Computed values

## monoclinic HfO2, H_i–W_Hf complex, charge -1, spin 1, about C1 symmetry, nucleus: O with 3 Hf at 2.15 to 2.19 Å and 1 W at 2.28 Å, 2.28 Å from the atom with the most spin
HSE06 results
¹⁷O Fermi contact term: -7.64 MHz
axial component of the ¹⁷O hyperfine tensor, (A∥ − A_iso)/2: -2.66 MHz
e²qQ/h for ¹⁷O: -0.49 MHz
asymmetry parameter η: 0.70
spin-up minus spin-down electron count in the atom's Voronoi cell: 0.057 electrons
site-projected net spin of s character (PAW sphere): 0.002 electrons

## sapphire (Al2O3), Co_Al, charge +1, spin 1/2, about C3 symmetry, nucleus: O with 3 Al at 1.88 to 2.01 Å and 1 Co at 1.90 Å, 1.9 Å from the atom with the most spin, mean of 3 alike
DD-PBE0 on HSE06 geometries results
¹⁷O Fermi contact term: 0.94 MHz
axial component of the ¹⁷O hyperfine tensor, (A∥ − A_iso)/2: 7.74 MHz
e²qQ/h for ¹⁷O: -5.11 MHz
spin-up minus spin-down electron count in the atom's Voronoi cell: -0.037 electrons